{"compound": "the aqueous cleavage of the Si-O bond of Si(CH3)(OH)2-OH (a cluster model of a low-k organosilicate) by water (helped by H3PO4)", "system": "3 further explicit waters, etchant at 1 mol/L, associative path", "method": "r²SCAN-D4/SMD//B3LYP-D4", "remark": "this method missed its lab check", "ΔGRC relative to isolated reactants (T = 25 °C) [kJ/mol]": 9.8, "Gibbs free energy change for forming the intermediate adduct from the separated reactants at 25 °C [kJ/mol]": 73.7, "relative Gibbs energy of TS2 at 25 °C (Si-O cleavage and 2 H transfers, separated reactants set to zero) [kJ/mol]": 71.4, "G(product complex) − G(separated reactants) at 25 °C [kJ/mol]": 10.4}
{"compound": "NH₃-mediated hydrolytic cleavage of the Si–Si bond of the silicon model cluster SiH(SiH₃)(OH)-SiH₃ in water", "system": "with 3 extra explicit water molecules and 1 M etchant, via an associative route", "method": "LC-ωPBE-D3(BJ)/SMD//B3LYP-D4", "remark": "this method missed its lab check", "ΔGRC relative to isolated reactants (T = 25 °C) [kJ/mol]": 17.0, "ΔG at 25 °C from the separated reactants to the first transition state (Si–O bond formation with hydrogen transfer) [kJ/mol]": 43.0, "Gibbs free energy at 25 °C of adduct intermediate Int1 referenced to the infinitely separated reactants [kJ/mol]": 38.5, "ΔG_TS2 (Si-Si breaking, T = 25 °C, relative to the free reactants) [kJ/mol]": 66.2, "ΔG of the second intermediate vs. separated reactants (bond broken, new group bound to the center, 25 °C) [kJ/mol]": 47.8, "ΔG(separated reactants → H-transfer TS3) at 25 °C [kJ/mol]": 48.7}
{"compound": "the aqueous cleavage of the Si-O bond of Si(OH)-O at a corner of the cube Si8O12, whose other corners bear H (a cluster model of SiO2) by water (helped by H3PO4)", "system": "3 further explicit waters, etchant at 1 mol/L, associative path", "method": "PBE0-D3(BJ)/SMD//B3LYP-D4", "remark": "this method missed its lab check", "ΔGRC relative to isolated reactants (T = 25 °C) [kJ/mol]": 7.0, "Gibbs free energy change for forming the intermediate adduct from the separated reactants at 25 °C [kJ/mol]": 86.5, "free energy of the second transition state (Si–O bond breaking and hydrogen transfer) with respect to the isolated reactants at 25 °C [kJ/mol]": 92.1, "G(product complex) − G(separated reactants) at 25 °C [kJ/mol]": 18.6}
{"compound": "aqueous-phase hydrolysis of the In-As linkage by H₃O⁺ in the In(OH)₂(H₂O)-AsH₂ cluster representing InAs", "system": "extra explicit H2O: 6, etchant: 1 mol/L, reaction type: hydrolysis", "method": "LC-ωPBE-D3(BJ)/SMD//B3LYP-D4", "remark": "this method missed its lab check; includes the metal's uptake of water; the metal may hold too few waters", "ΔGRC relative to isolated reactants (T = 25 °C) [kJ/mol]": -45.0, "ΔG_TS1 relative to infinitely separated reactants (transfer of 3 H), 25 °C [kJ/mol]": 29.2, "ΔG(intermediate) vs. separated reactants (bond intact, no new ligand on the metal except H2O, 25 °C) [kJ/mol]": -24.6, "G(product complex) − G(separated reactants) at 25 °C [kJ/mol]": -17.7}